First-principles data

PBEsol on HSE06 geometries gives Hf on Al's site next to Zr on Al's site in α-Al2O3 [R-3c] (charge -1, spin 1/2, about C1 symmetry) an integrated spin density summed over all Al sites of 0.04 electrons, an integrated spin density summed over all Hf sites of 0.27 electrons, an integrated spin density summed over all O sites of 0.32 electrons and an integrated spin density summed over all Zr sites of 0.36 electrons.
r2SCAN on HSE06 geometries predicts that Al on Hf's site next to Y on Hf's site in HfZrO4 [Pc] (polar orthorhombic phase, Hf and Zr in alternate (001) planes, charge -1, spin 1/2, about C1 symmetry) (remark: this charge is never the stable one) has an integrated spin density summed over all Al sites of -0.01 electrons, an integrated spin density summed over all Hf sites of 0.00 electrons, an integrated spin density summed over all O sites of 1.02 electrons, an integrated spin density summed over all Y sites of 0.00 electrons and an integrated spin density summed over all Zr sites of -0.01 electrons.
DD-PBE0 on HSE06 geometries gives the Mn_Al defect in AlN (q = -1, S = 5/2, approximately C_3v symmetry) an integrated spin density summed over all Al sites of 0.13 electrons, an integrated spin density summed over all Mn sites of 4.52 electrons and an integrated spin density summed over all N sites of 0.35 electrons.
PBEsol on HSE06 geometries predicts that a nearest-neighbor Al_Si–N_O pair in zircon (ZrSiO4) (defect charge +3, electron spin 1/2, point symmetry ~C1) has an integrated spin density summed over all Al sites of 0.00 electrons, an integrated spin density summed over all N sites of 0.66 electrons, an integrated spin density summed over all O sites of 0.29 electrons, an integrated spin density summed over all Si sites of 0.00 electrons and an integrated spin density summed over all Zr sites of 0.04 electrons.